We ran HSE06 on Ta3Sc2Zn (P4/mmm) and found that its E_f is 0.16 eV/atom.
When NbMoRuPt (Pmmm) is calculated with HSE06 (remark: doubtful: it includes the strain energy of another functional's geometry), the E_f is -0.39 eV/atom.
We ran PET-MAD-S 1.6 (machine-learned potential) on MgIn2S4 (I-4) and found that its E_f is -1.03 eV/atom.
When YHfAl (P4/nmm) is calculated with OFR2, the E_f is -0.27 eV/atom.
We ran MS0 on Zr3Te (Pm-3m) and found that its E_f is -0.43 eV/atom.
We ran r²SCAN+rVV10 on Si2GeSn (P-4m2) and found that its E_f is 0.13 eV/atom.
We ran rVV10 on RbTaOI2Br2 (C2) and found that its E_f is -1.71 eV/atom.
When B1 ScSe is calculated with MS-PBEl, the E_f is -1.58 eV/atom.
When Cs3AgBr2 (I4/mmm) is calculated with MS0, the E_f is -1.28 eV/atom.
When FeIrRh3 (Cm) is calculated with PET-OMat-S (machine-learned potential) (remark: not the ground state), the E_f is -0.04 eV/atom.
When Sn5Pb3O12 (P1) is calculated with LDA (remark: doubtful: it includes the strain energy of another functional's geometry), the E_f is -1.53 eV/atom.
When Sn2PtS6 (P-3m1) is calculated with r2SCAN (remark: doubtful: it includes the strain energy of another functional's geometry), the E_f is -0.49 eV/atom.
We ran r²SCAN+SOC on In2Ga2PAs3 (Pmm2) and found that its E_f is -0.40 eV/atom.
We ran LDA on Sc2IrAg (Fm-3m) and found that its E_f is -0.69 eV/atom.
We ran r2SCAN on Ta2GeP (Pc) and found that its E_f is -0.51 eV/atom.
When Y4C2SbAs (P-6m2) is calculated with LAK (remark: doubtful: it includes the strain energy of another functional's geometry), the E_f is -0.77 eV/atom.